Simulation summary

Compound	System	Functional	Remark	Result
an O vacancy in amorphous Ga-Zn oxide (Ga:Zn = 1:5)	150-atom sample no. 3	HISS + transition-state theory with r2SCAN prefactors	a learned potential made the glass; not checked against measurements	activation energy of the defect's diffusivity at charge +2, 100 to 400 °C 1.71 eV; log₁₀(D₀ / cm² s⁻¹) for charge state +2, 100–400 °C -1.7
hydrogen loss from the Cp ligand on Al/Rh-terminated RhAl(110) (C₅H₅* → cyclo[CCHCHCHCH]* + H*)	-	harmonic transition-state theory on RPBE//rev-vdW-DF2	-	log₁₀ of the forward rate constant k_f (s⁻¹) at 200 °C 4.2; log₁₀ of the forward rate constant k_f (s⁻¹) at 300 °C 5.7; log₁₀ of the forward rate constant k_f (s⁻¹) at 400 °C 6.9; log₁₀(k_−1/s⁻¹), reverse step, per site with θ = 1 for each reacting adsorbate, T = 300 °C 9.5
the gas-phase dissociation ZrCpMe3 → ZrMe3 + Cp	-	B2GP-PLYP-D3(BJ)//ωB97X-D3(BJ)	not checked against measurements	energy required to break the bond at T = 0 K 4.64 eV
tetragonal (P42/nmc) ZrO2 with Ce on 6.25% of the cation sites	clamped to the polar phase's (111) plane at +2% biaxial strain, in its own lowest orientation, one quasi-random Zr30Ce2O64 cell	LDA	the same calculation in r2SCAN+rVV10 missed its lab check; linear only in small fields	ε_r^S (static, mean) 52.0; static ε_zz at fixed strain, z along the film normal and the fourfold axis at about 55° to z 30.6; minimum principal static dielectric constant (clamped, constant strain) 20.5; middle eigenvalue of the static dielectric tensor at fixed strain 40.3; largest principal static ε_r at constant strain 95.3
acetic acid adsorbed on hydroxylated monoclinic HfO2(-111), with 2.3 terminal OH and 2.3 bridging OH per nm²	molecular adsorption, coverage 0.76 nm⁻²	RPBE-D3//r2SCAN+rVV10	not checked against measurements; at best metastable, as a reacted form is lower in r2SCAN+rVV10	adsorption energy (negative if bound) -1.28 eV
gaseous As(OMe)	name: methoxoarsenic	binary-encounter-Bethe (BEB) theory on Hartree-Fock orbitals with an ωB97M-V threshold	not checked against measurements	total electron-impact ionization cross section at the peak 7.99 Å²; E(σ_max) for electron-impact ionization 72 eV
polar Pca2₁ phase of ZrO2 with 3.12 cat.% Cd and compensating vacancies on 1.56% of O sites	fully relaxed (zero stress), one Zr31CdO63 SQS realization, single ferroelectric domain, Voigt axes 1 ∥ long lattice vector and 3 ∥ P counted from fluorite	PBEsol	not checked against measurements	piezoelectric charge coefficient (d33) -2.1 pm/V; piezoelectric charge coefficient (d31) -1.7 pm/V; piezoelectric charge coefficient (d32) -3.5 pm/V; piezoelectric charge coefficient (d15) -2.5 pm/V; piezoelectric charge coefficient (d24) 9.6 pm/V; d33,f of a substrate-clamped film along the c axis -3.81 pm/V
gas-phase proton-transfer reaction SiCl(CH3)3 + N2H4 → SiCl(CH3)2(NHNH2) + CH4	-	r2SCAN-D4//ωB97X-D3(BJ)	-	ΔH_rxn at 298 K -68.0 kJ/mol